compound; space group; case; method; remark; result
ZrAsS; Immm; -; PBEsol; -; formation energy -1.32 eV per atom
cubic Au4YCa3; Im-3m; Na on the Ca site (Na_Ca), 1 in 12; r²SCAN; -; substitution energy 1.01 eV
tetragonal ZnAcAsO (1 0 0) surface; P4/nmm; 4.1 Å film; HSEsol; doubtful: it includes the strain energy of another functional's geometry; surface energy 0.85 J/m²
V13Pd3; Amm2; -; HISS; -; density of states within about 0.4 eV of the Fermi level 0.689 states/eV per atom